Simulation summary

With GGA-PBEsol, we obtain for a neutral Ni vacancy in Rh3NiB2 [C2/m] (36-atom cell, from the pure elements) a formation enthalpy of 0.7 eV.
With HSE, we obtain for a neutral Zr vacancy defect (Vac(Zr)) (site 4 of 4) in Hf1 N6 Ti1 Zr4 [Pm, no. 6] (24-atom simulation cell, with respect to the elemental phases) (remark: doubtful: it includes the strain energy of another functional's geometry) a formation enthalpy of 3.0 eV.
Calculations on a neutral Se interstitial in K2B2Se7 [P-1] (44-atom cell, from the pure elements) with rev-vdW-DF2 (remark: doubtful: it includes the strain energy of another functional's geometry) yield a formation enthalpy of 0.9 eV.
With N12, we obtain for a neutral C interstitial in TiIrGe [P-6m2] (36-atom cell, from the pure elements) (remark: doubtful: it includes the strain energy of another functional's geometry) a formation enthalpy of 1.6 eV.
Calculations on a neutral Pt-on-Zn antisite defect (Pt(Zn)) (5-fold site) in Ga1 Pt4 Sr2 Zn3 [P-4m2, no. 115] (30-atom simulation cell, with respect to the elemental phases) with GGA-PBEsol yield a formation enthalpy of 0.7 eV.
With rSCAN, we obtain for a neutral Au vacancy defect (Vac(Au)) (11-fold site) in Al1 Au5 Mg1 [P4/mmm, no. 123] (28-atom simulation cell, with respect to the elemental phases) (remark: doubtful: it includes the strain energy of another functional's geometry) a formation enthalpy of 0.9 eV.
Calculations on a neutral Si vacancy defect (Vac(Si)) (site 1 of 5) in Ge1 Si11 [C222, no. 21] (Ge-rich limit, 24-atom supercell) with GGA-PBEsol yield a formation enthalpy of 3.3 eV.
Calculations on a neutral Ga vacancy (4-fold site) in Ca2Ir4ZnGa3 [P-4m2] (30-atom cell, from the pure elements) with HSE (remark: doubtful: it includes the strain energy of another functional's geometry) yield a formation enthalpy of 3.3 eV.
With DFT-LDA, we obtain for a neutral Al vacancy defect (Vac(Al)) in Al3 La1 Ni2 [P6/mmm, no. 191] (36-atom simulation cell, with respect to the elemental phases) (remark: doubtful: it includes the strain energy of another functional's geometry) a formation enthalpy of 2.6 eV.
Calculations on a neutral Ti-on-Hf antisite defect (Ti(Hf)) (site 1 of 3) in C7 Hf5 Ti2 [P-1, no. 2] (42-atom simulation cell, with respect to the elemental phases) with GGA-PBEsol yield a formation enthalpy of 0.4 eV.
Calculations on neutral F at an interstitial site (F(i)) in Cd6 S1 Te5 [P3m1, no. 156] (36-atom simulation cell, with respect to the elemental phases) with WC (remark: doubtful: it includes the strain energy of another functional's geometry) yield a formation enthalpy of -2.0 eV.
Calculations on a neutral Sc-on-Bi antisite defect (Sc(Bi)) in Bi1 Cu2 Sc2 [P4/mbm, no. 127] (30-atom simulation cell, with respect to the elemental phases) with GGA-PBEsol yield a formation enthalpy of 0.8 eV.